Computed values

GGA-PBE run on TaW3Si8 (#65), (010) surface, 3.9-Å-thick slab finished: density of states within about 0.2 eV of the Fermi level = 0.991 states/eV per atom
GGA-PBEsol run on RhCuAl2 (#123), (110) surface, 4.2-Å-thick slab finished: density of states within about 0.2 eV of the Fermi level = 0.587 states/eV per atom
AM05 run on NbRu2Al (#123), (110) surface, 4.4-Å-thick slab finished: density of states within about 0.2 eV of the Fermi level = 1.004 states/eV per atom
GGA-PBEsol run on tantalum (Ta) (#229), (001) surface, 6.6-Å-thick slab finished: density of states within about 0.2 eV of the Fermi level = 1.278 states/eV per atom
GGA-PBE run on W2Mo5 (#166), (0001) surface, 12.7-Å-thick slab finished: density of states within about 0.2 eV of the Fermi level = 0.785 states/eV per atom
GGA-PBE run on Hf2NbN3 (#164), (10-10) surface, 11.0-Å-thick slab finished: density of states within about 0.2 eV of the Fermi level = 0.402 states/eV per atom
RPBE run on RuNi2Si6 (Immm), (110) surface, 12.7 Å film finished: density of states within about 0.2 eV of the Fermi level = 0.292 states/eV per atom
DFT-LDA run on alpha-SnO (P4/nmm) finished: density of states within about 0.2 eV of the Fermi level = 0.056 states/eV per atom
revPBE run on NaHg2, thin (10-10)-oriented layer, film thickness ~14 Å finished: density of states within about 0.2 eV of the Fermi level = 0.393 states/eV per atom
GGA-PBE run on Mg2Ag5 (#12), (001) surface, 6.6-Å-thick slab finished: density of states within about 0.2 eV of the Fermi level = 0.334 states/eV per atom
GGA-PBEsol run on CoNiAs2 (#164), (11-20) surface, 3.6-Å-thick slab finished: density of states within about 0.2 eV of the Fermi level = 0.506 states/eV per atom
WC run on Ti3CoPd2Ge3 (#38), (010) surface, 22.9-Å-thick slab finished: density of states within about 0.2 eV of the Fermi level = 0.762 states/eV per atom
PBE+D3(BJ) run on Ag2CuAl2 (#12) finished: density of states within about 0.2 eV of the Fermi level = 0.269 states/eV per atom
PW91 run on RhIrO4 (Cmmm), (010) surface, 9.7 Å film finished: density of states within about 0.2 eV of the Fermi level = 0.719 states/eV per atom
GGA-PBEsol run on ZrCuSi2 (#129), (100) surface, 7.4-Å-thick slab finished: density of states within about 0.2 eV of the Fermi level = 0.574 states/eV per atom
GGA-PBE run on PbSi4Ge5 (#119) (remark: doubtful) finished: density of states within about 0.2 eV of the Fermi level = 0.065 states/eV per atom